Simulation summary

one Pb atom on free-standing single-layer 1H-MoS2 with a lone substitutional Nb on one Mo position was studied in HSE06+rVV10 on r2SCAN+rVV10 geometries (remark: not checked against measurements), where its activation energy for penetration of the sheet from the site where it lands equals 7.05 eV.

Within r2SCAN+rVV10, one Zr atom on free-standing monolayer 1H-MoSe2 with two neighbouring empty Se columns (remark: not checked against measurements; leaving the opening costs more) is found to have an activation energy for penetration of the sheet from the site where it lands of 0.75 eV.

free-standing monolayer 1H-MoS2 with a 21.8°, Mo-Mo-bonded 5-7 tilt boundary and one adsorbed Sr atom was studied in r2SCAN+rVV10 (remark: not checked against measurements; assumes that the spin changes freely), where its activation energy for penetration of the sheet from the site where it lands equals 7.17 eV.

one Cl atom on suspended single-layer hexagonal BN containing a one-ring (six-atom) vacancy with 6 edge atoms each passivated by a single H was studied in RPBE-D3(0) on r2SCAN+rVV10 geometries (remark: r2SCAN+rVV10 missed the one such barrier measured; partly strain, at r2SCAN+rVV10's lattice constant), where its barrier to cross the sheet from the site where it first adsorbs equals 0.73 eV, its energy of the penetration transition state with respect to the isolated atom equals -0.10 eV, its transition-state energy for crossing the sheet vs. ½ Cl2 equals 1.20 eV and its saddle-point energy for passage through the sheet, relative to the pristine-sheet adatom equals 0.52 eV.

Within r2SCAN+rVV10, one Y atom on free-standing monolayer 1H-MoS2 with Re in place of one Mo (remark: not checked against measurements; a trap on the path costs more to leave) is found to have an activation energy for penetration of the sheet from the site where it lands of 3.66 eV.

Within RPBE-D3(0) on r2SCAN+rVV10 geometries, single Se atom on free-standing 1H-MoS2 (monolayer), two S vacancies, one per face, at the shortest possible distance (remark: r2SCAN+rVV10 missed the one such barrier measured; bonds of the sheet break open; only between two bound sites, not for getting free; assumes that the spin changes freely; partly strain, at r2SCAN+rVV10's lattice constant) is found to have a barrier to cross the sheet from the site where it first adsorbs of 3.71 eV.